With SCAN, we obtain for Fe5Ge [P-3m1] (remark: doubtful) an energy of formation of -0.1 eV per atom.
With LDA, we obtain for In$_7$AlSb$_8$ [Amm2] (remark: doubtful: it includes the strain energy of another functional's geometry) an energy of formation of -0.1 eV per atom.
Calculations on Ir$_2$Ga$_2$Sn [P$\bar{3}$m1] with HSE12 yield a bulk modulus of 180 GPa.
Calculations on AgNaIn$_2$Te$_4$ [Pmm2] with r²SCAN (remark: doubtful: it includes the strain energy of another functional's geometry) yield an energy relative to the I-42m order of -2.373 meV/atom.